optB88-vdW//rev-vdW-DF2 gives surface-bound BH on the (100) facet of rhodium (1.16 nm² cell) a mean energy of formation per adsorbate from BH3(g) and H2(g) at 0.9 per nm² of -2.24 eV, a mean energy of formation per adsorbate from BH3(g) and H2(g) at 2.6 per nm² of -2.20 eV, a mean energy of formation per adsorbate from BH3(g) and H2(g) at 5.2 per nm² of -2.17 eV, a mean energy of formation per adsorbate from BH3(g) and H2(g) at 7.7 per nm² of -2.12 eV, a mean energy of formation per adsorbate from BH3(g) and H2(g) at 10.3 per nm² of -2.03 eV and a mean energy of formation per adsorbate from BH3(g) and H2(g) at 13.8 per nm² of -1.95 eV.
rev-vdW-DF2 predicts that the reaction Ru(C2H5)Cp(CO)2* → Ru(C2H5)(CO)2* + (Cp)* on Ru(0001) precovered with 7.5 CO per nm² (1.59 nm² cell) (remark: this method missed its lab check on clean surfaces' barriers; DFT didn't follow the whole path; the clean surface's value is doubtful; it binds differently on the clean surface) has a ΔE_TS relative to the clean surface (gas-phase reference for both) of 1.44 eV.
LDA on r2SCAN+rVV10 geometries gives a freestanding (111)-oriented Hf0.5Zr0.5O2 thin film 6 cation layers thick, cut from the ferroelectric orthorhombic Pca2_1 phase (polar axis c, Hf and Zr in alternate planes, with 1 × (OH⁻ added on the positive face and H⁺ added on the negative face), doped with 1 Sr for Hf and 1 O vacancy per 45 Å² cell, dopants in the outermost cation layer at the polarization's positive face) (remark: the same calculation in r2SCAN+rVV10 missed its lab check; includes a lasting rearrangement of the host; the doped film is only metastable with the dopants in the middle; includes a rearrangement of a face with the dopants in the middle) a segregation energy relative to the film midplane, with E_seg < 0 meaning segregation is favourable of -2.631 eV per Sr.
HSE06 on r2SCAN geometries gives an O atom (bonded to 2 Ga and 1 Zn; 3.85 Å from the defect) at interstitial H (charge +1; as a hydroxyl; nearest metals Ga at 2.4 Å, Ga at 2.5 Å, Ga at 2.6 Å, Zn at 2.9 Å and Zn at 3.1 Å) in amorphous Ga-Zn-O with Ga:Zn = 1:1 (remark: such values missed their lab check; a learned potential made the glass; includes a lasting rearrangement of the glass) a ¹⁷O quadrupolar coupling constant C_Q of 4.96 MHz.